Simulation summary

Q: What does r2SCAN+U give for the strontium nickel oxide SrNi2O4 in P21/m?
A: The average Sr vibrational frequency ωav is 142 1/cm, the average Ni vibrational frequency ωav is 301 1/cm and the average O vibrational frequency ωav is 438 1/cm.

Task: estimate the r2SCAN result for the Ta-Mn-Ru-Sn compound TaMnRuSn in F-43m.
Answer: average Ta vibrational frequency ωav 138 1/cm, average Mn vibrational frequency ωav 236 1/cm, average Ru vibrational frequency ωav 196 1/cm and average Sn vibrational frequency ωav 173 1/cm

Task: estimate the r2SCAN+U result for the tantalum vanadium oxide TaVO4 in C2/m.
Answer: average Ta vibrational frequency ωav 190 1/cm, average V vibrational frequency ωav 298 1/cm and average O vibrational frequency ωav 455 1/cm

Q: What does r2SCAN+U give for RbCr(C2O4)2·2H2O in C2/m?
A: The average Rb vibrational frequency ωav is 72 1/cm, the average Cr vibrational frequency ωav is 326 1/cm, the average H vibrational frequency ωav is 1672 1/cm, the average C vibrational frequency ωav is 949 1/cm and the average O vibrational frequency ωav is 497 1/cm.

Task: estimate the r2SCAN result for Na2Sb2(C2O4)F6 in C2/c.
Answer: average Na vibrational frequency ωav 198 1/cm, average Sb vibrational frequency ωav 154 1/cm, average C vibrational frequency ωav 950 1/cm, average O vibrational frequency ωav 485 1/cm and average F vibrational frequency ωav 284 1/cm

Task: estimate the r2SCAN result for BaPdSn3 in I4mm.
Answer: average Ba vibrational frequency ωav 80 1/cm, average Pd vibrational frequency ωav 120 1/cm and average Sn vibrational frequency ωav 105 1/cm

Task: estimate the r2SCAN result for ThNiSn in F-43m.
Answer: average Th vibrational frequency ωav 103 1/cm, average Ni vibrational frequency ωav 133 1/cm and average Sn vibrational frequency ωav 129 1/cm

Q: What does r2SCAN give for the lithium palladium oxide Li2PdO2 in Immm?
A: The average Li vibrational frequency ωav is 404 1/cm, the average Pd vibrational frequency ωav is 190 1/cm and the average O vibrational frequency ωav is 440 1/cm.

Task: estimate the r2SCAN result for Sc2(SeO3)(SeO4)(TeO3) in P21/c.
Answer: average Sc vibrational frequency ωav 271 1/cm, average Te vibrational frequency ωav 191 1/cm, average Se vibrational frequency ωav 299 1/cm and average O vibrational frequency ωav 436 1/cm

Q: What does r2SCAN give for AgGa5Se4S4 in P-42m?
A: The average Ag vibrational frequency ωav is 79 1/cm, the average Ga vibrational frequency ωav is 176 1/cm, the average Se vibrational frequency ωav is 153 1/cm and the average S vibrational frequency ωav is 259 1/cm.

Task: estimate the r2SCAN result for the copper iridium oxide Cu2IrO5 in C2/c.
Answer: average Cu vibrational frequency ωav 214 1/cm, average Ir vibrational frequency ωav 191 1/cm and average O vibrational frequency ωav 443 1/cm

Task: estimate the r2SCAN result for the zirconium tin oxide Zr3SnO8 in P-43m.
Answer: average Zr vibrational frequency ωav 214 1/cm, average Sn vibrational frequency ωav 197 1/cm and average O vibrational frequency ωav 452 1/cm